First-principles data

Compound, Symmetry, Method, Computed smallest direct gap [eV]
CdZnS₂, No. 156, HSE06, 2.363